With DFT-PBEsol, we obtain for Al substituting for Cu at the metastable form of the coincidence interface of Al-terminated θ-CuAl2(001) with N-terminated WC-type TaN(0001) (antisite coverage of 1 per 1.08 nm², lattice matching 3:15 (surface cells), θ = 15°, ε(TaN) = 0.1%, -3.7%) (remark: the same calculation in r2SCAN missed its lab check; an idealized interface, with no sites tried inside the TaN; the clean interface may be only metastable; a lower structure may exist; the fracture surfaces are metastable; the conductor would break within itself first) a per-antisite change in the ideal work of separation (Rice–Wang), CuAl2 fracture surface, negative if embrittling of 0.09 eV.
Calculations on the Mg_Ge defect in cristobalite-like GeSe2 (space group I-42d, #122) with DD-RSH-CAM yield an ε(2-/0) − E_v of 1.27 eV and an E_c − ε(2-/0) of 1.60 eV.
With optB88-vdW//rev-vdW-DF2, we obtain for the Hacac/Ru(10-11) adsorption system (Hacac: acetylacetone (enol)) (remark: the same calculation in rev-vdW-DF2 missed its lab check) an E_ads (negative if bound) of -2.08 eV and an energy of formation from CH4(g), H2O(g) and H2(g) of 3.14 eV.
Calculations on the gas-phase reaction NbMe5 → NbMe4 + Me with ωB97M-V//PBE0-D3(BJ) (remark: not checked against measurements) yield a BDE_298 of 187.3 kJ mol⁻¹, a Gibbs free energy change of the reaction at 298 K and 1 bar of 137 kJ mol⁻¹, a Gibbs free energy change of the reaction at 500 K and 1 bar of 102 kJ mol⁻¹ and a Gibbs free energy change of the reaction at 700 K and 1 bar of 67 kJ mol⁻¹.
Calculations on a Ga atom (bonded to 4 O; 3.34 Å from the defect) at an O vacancy (charge +2; the missing O was bonded to 1 In, 1 Ga and 2 Zn; nearest metals In at 2.4 Å, Zn at 2.4 Å, Ga at 2.6 Å, Zn at 3.0 Å and Zn at 3.2 Å) in a-InGaZnO4 obtained at a quenching rate of 270 K ps⁻¹ with HSE06 on r2SCAN geometries (remark: such values missed their lab check; a learned potential made the glass) yield a ⁷¹Ga quadrupolar coupling constant C_Q of 27.9 MHz.
Calculations on the B_Si defect in sinoite (Si2ON2) (best-case growth conditions for incorporation, μ_B = -1.72 eV and μ_Si = -1.69 eV with the elemental standard states as zero) with r2SCAN with HSE06 band edges (remark: not checked against measurements) yield an energy of formation for net charge -1 with the electron chemical potential at the VBM of 4.88 eV and a formation energy ΔE_f with the Fermi level at the center of the bandgap of 1.58 eV.
With BEEF-vdW on rescaled rev-vdW-DF2 geometries, we obtain for N out-diffusion at the Rh(111) surface (nitrogen overlayer of 10.6 atoms/nm² (6 per cell), most loosely bound atom migrating from its most stable interstitial site in the top 2.15 Å to its most stable adsorption site, others left adsorbed) (remark: not checked against measurements; the saddle leads to a state with a displaced host atom) an overall energy barrier without zero-point correction of 1.07 eV.
With CCSD(T)//ωB97X-D3(BJ), we obtain for the gas-phase ion-pair formation e⁻ + SiCl2(NCO) → SiCl2⁺ + NCO⁻ + e⁻ (remark: not checked against measurements) a thermodynamic threshold (T = 0 K) of 9.18 eV.
With r2SCAN+rVV10, we obtain for PhSH adsorbed on Si(100)-(2×1), with one OH and one H on each dimer, and every OH on the same side of the row (molecularly adsorbed at 0.85 per nm²) an E_def,surf of 0.11 eV, an adsorbate contribution to the deformation energy of 0.02 eV, an adsorbate-surface interaction energy relative to the deformed fragments of -0.76 eV and a nonlocal correlation contribution to the adsorption energy (dispersion) of -0.32 eV.
Calculations on LiRh3 (space group Imm2) (r2SCAN structure, axes a < c < b) with DFT (r2SCAN) yield a (ρ₀λ)_a, constant mean free path of 4.65 ×10⁻¹⁶ Ω m², a b-axis ρ₀λ figure of merit in the constant-mean-free-path approximation of 9.92 ×10⁻¹⁶ Ω m², a ρ₀λ product along c (constant mean free path approximation) of 6.87 ×10⁻¹⁶ Ω m² and a resistivity-mean free path product ρλ in the constant-λ approximation (from the orientationally averaged conductivity) of 6.50 ×10⁻¹⁶ Ω m².
With B2GP-PLYP-D3(BJ)//ωB97X-D3(BJ), we obtain for the gas-phase bond fission of SiF2(NiPr2) yielding SiF(NiPr2) + F (remark: not checked against measurements) a bond dissociation energy (BDE) at 0 K of 4.50 eV.
Calculations on the F_i-Sb_Si complex in zinc-blende Si0.5Ge0.5 (space group F-43m, #216) (ordered alloy, lowest-energy configuration for each charge state) with DFT (r2SCAN) (remark: not checked against measurements) yield a lowest principal value of the force dipole tensor at defect charge q = 0 (positive when it dilates the crystal) of 8.0 eV, an intermediate principal elastic dipole component, charge 0 (sign convention: positive = expansive) of 10.6 eV and a maximum eigenvalue of the elastic dipole tensor P_ij for q = 0 (positive = expansive) of 11.6 eV.
With hybrid DFT (HSE06), we obtain for N on Ga's site in wurtzite GaN (space group P63mc) (charge +1, spin 1/2, about C3v symmetry, nucleus: Ga with 4 N at 1.93 to 1.94 Å, 4.9 Å from the atom with the most spin) an e²qQ/h for ⁶⁹Ga of 5.54 MHz, a quadrupolar asymmetry parameter η_Q of 0.00, a Voronoi spin population of the atom of 0.001 electrons and a p-projected spin magnetization within the atom's PAW sphere of 0.001 electrons.
With r2SCAN+rVV10, we obtain for Ru/1T-HfSe2 monolayer with one upper-face Se monovacancy (one Ru atom, no substrate) (at the site where it settles coming from above) (remark: this method missed its lab check) an out-of-plane position relative to the sheet centre plane of 1.75 angstrom.
With r2SCAN+rVV10, we obtain for polar orthorhombic (Pca21) ZrO2 with Ce on 25% of the cation sites (stress-free, one quasi-random Zr24Ce8O64 cell) (remark: the polar phase is strongly distorted) a cell parameter a of 5.328 angstrom, a unit-cell parameter b of 5.173 angstrom and a lattice parameter c of 5.196 angstrom.
With PBE0-D3(BJ)//ωB97X-D3(BJ), we obtain for the dissociative attachment process e + C2F6 → CF3 + CF3⁻ in the gas phase (parent molecule: hexafluoroethane) (remark: not checked against measurements) a thermodynamic threshold (T = 0 K) of 2.40 eV.
With rev-vdW-DF2, we obtain for an adatom of F on free-standing monolayer InSe (remark: the same atoms are lower as another defect; such values missed their lab check) an ε(0/+) − E_v of 0.99 eV, an E_c − ε(0/+) of 0.47 eV, a (+1/0) charge transition level relative to the vacuum level of -5.17 eV, an ε(-/0) − E_v of 0.90 eV, an E_c − ε(-/0) of 0.56 eV and a (0/-1) charge transition level relative to the vacuum level of -5.26 eV.
Calculations on the gas-phase dipolar dissociation e⁻ + IrI(CO)3 → IrI(CO)2⁻ + CO⁺ + e⁻ with CCSD(T)//ωB97X-D3(BJ) (remark: not checked against measurements) yield a thermodynamic threshold (T = 0 K) of 13.27 eV.
Calculations on an In atom (neighbours O at 2.16, 2.20, 2.24, 2.24 and 2.27 Å; H at 1.90 Å; nearest metal In at 3.27 Å; 1.9 Å from the defect) at an O vacancy holding two H (charge +2; as one H on metal and a hydroxyl; the missing O was bonded to 4 In; nearest metals In at 2.1 Å, In at 2.2 Å, In at 2.3 Å, In at 2.6 Å and In at 3.6 Å) in amorphous In-Ga-O with In:Ga = 2:1 with HSE06 ΔSCF on r2SCAN geometries (remark: not checked against measurements; a learned potential made the glass; without the cell's charged background, about 0.2 eV higher per unit of positive charge) yield an In 3d XPS binding energy shift vs. the mean over In atoms in the defect-free film of 0.08 eV.
With optB86b-vdW on r2SCAN geometries, we obtain for titanium diffusion via vacancies in Mo (space group Im-3m, #229) (Mo-site substitutional–vacancy pair, vacancy also on the Mo site) (remark: the same calculation in r2SCAN missed its lab check on differences between solutes) an E_a for diffusion, equilibrium c_v of 4.23 eV and an extrinsic diffusion activation energy (fixed vacancy concentration) of 1.34 eV.
With r2SCAN+rVV10, we obtain for initially bare TiN(100), after adsorbing 22.4 F per nm² (0.71 nm² cell) (remark: a rebuilt layer, which a real surface needn't reach; the slab may be too thin) a broken back-bond count per simulation cell of 16.
Calculations on interstitial H next to interstitial N in monoclinic HfO2 (space group P21/c) (in its lowest form at each charge) with DD-r2SCAN (remark: not checked against measurements) yield a lowest principal value of the force dipole tensor at defect charge q = 0 (positive when it dilates the crystal) of -0.1 eV, an intermediate principal elastic dipole component, charge 0 (sign convention: positive = expansive) of 4.7 eV and a maximum eigenvalue of the elastic dipole tensor P_ij for q = 0 (positive = expansive) of 11.0 eV.
Calculations on the band of the antisymmetric deformation of CH3 bonded to Si (24 modes per cell) on alpha-cristobalite SiO2(101) with mixed OSiMe3/OH termination (2.4 and 2.4 groups/nm², respectively) (1.6 nm² per periodic cell) with DFT-PBEsol (remark: not checked against measurements; one of several forms of this termination; rough, from few k-points) yield an in-plane IR intensity per cell (x + y) of 91 km/mol.
With PBE0-D3(BJ), we obtain for the gas-phase reaction Ti(NMe2)3(OtBu) → Ti(NMe2)2(OtBu) + NMe2 a d(Ti-N) to the leaving ligand in the reactant of 1.899 angstrom, a total bond order to the leaving ligand (Wiberg-Mayer analysis) of 0.96, a relaxed force constant of the dissociating bond of 307 N/m, a total Bader charge of the departing ligand in the reactant complex of -0.52 e and an electronic dissociation energy to unrelaxed fragments of 352 kJ mol⁻¹.
With r2SCAN+rVV10, we obtain for wurtzite Ga0.75Sc0.25N with Lu on 8.33% of the cation sites (stress-free, one quasi-random Ga32Sc12Lu4N48 cell, uniform polarization reversal through the layered hexagonal structure) a transition-state volume per cation of 23.82 Å^3, an axial ratio c/a of the saddle-point configuration of 1.323 and a calculated bandgap energy (at the transition state) of 1.85 eV.
Calculations on NH3 adsorbed on Ge(111), with one H on each top Ge atom (coverage 0.80 per nm², intact) with r2SCAN+rVV10 yield a Q_Bader(adsorbate), net of 0.00 e and an adsorption-induced vacuum level shift of -0.39 eV.
Calculations on interstitial Ru in amorphous Si3N4 (net charge +1, mean of per-cell minimum-energy sites) with DFT (r2SCAN) (remark: a learned potential made the glass; the guest binds to a flaw of the glass in some cells) yield an electrons lost by Ru according to Bader charge analysis of 0.38 e and a total magnetic moment of 1 Bohr magnetons.
Calculations on the reaction [CH3S]* + Hf(NMe2)4 → NMe2* + [CH3S]Hf(NMe2)3 (Hf(NMe2)4 = tetrakis(dimethylamido)hafnium) at a full inhibitor layer of methanethiol (bound by MeSH → CH3S* + ½ H2; 8.1 per nm²) on bare W(110) (1.48 nm² cell, gas at 10 Pa) with transition-state theory on optB88-vdW//r2SCAN+rVV10 (remark: not checked against measurements; from a constrained structure, not a true saddle; the final products' energy is unknown; with estimated vibrations) yield a log10 of the net rate per site in s⁻¹ at 150 °C, ignoring competing reactions of -57.2, a log10 of the net rate per site in s⁻¹ at 250 °C, ignoring competing reactions of -47.6 and a log10 of the net rate per site in s⁻¹ at 350 °C, ignoring competing reactions of -41.0.
With DFT (r2SCAN), we obtain for an O atom (bonded to 1 Ga and 2 Zn; 3.25 Å from the defect) at an O vacancy (charge +2; the missing O was bonded to 1 In, 1 Ga and 2 Zn; nearest metals Zn at 1.8 Å, In at 2.3 Å, Zn at 2.5 Å, Zn at 3.0 Å and Ga at 3.1 Å) in amorphous phase of In-Ga-Zn-O with 1:1:2 cation stoichiometry (remark: such values missed their lab check; a learned potential made the glass; includes a lasting rearrangement of the glass) an electric quadrupole coupling constant C_Q of the O-17 nucleus of 4.42 MHz and a η_Q of 0.47.
Calculations on an O atom (bonded to 4 In; 2.83 Å from the defect) at an O vacancy holding one H (charge -1; as H on metal; the missing O was bonded to 3 In; nearest metals In at 1.8 Å, In at 2.0 Å, In at 2.5 Å, Zn at 2.6 Å and In at 3.6 Å) in amorphous phase of In-Ga-Zn-O with 3:1:1 cation stoichiometry with HSE06 on r2SCAN geometries (remark: such values missed their lab check; a learned potential made the glass; metals trap two of the electrons, and in HSE06 such forms are almost never as stable as charge +1) yield an electric quadrupole coupling constant C_Q of the O-17 nucleus of 3.77 MHz.
Calculations on the gas-phase dissociative electron attachment e⁻ + SiF(NH2)2 → SiF(NH2)⁻ + NH2 with r2SCAN-D4//ωB97X-D3(BJ) (remark: not checked against measurements) yield a thermodynamic threshold (T = 0 K) of 2.76 eV.
With optB88-vdW//rev-vdW-DF2, we obtain for the reaction BCl2* → BCl* + Cl* on Co(0001) (remark: the same calculation in rev-vdW-DF2 missed its lab check; the saddle has no imaginary mode on a rigid slab; the saddle is mainly another motion than the bond's breaking) an energy barrier for the surface reaction from the adsorbed initial state of 0.02 eV.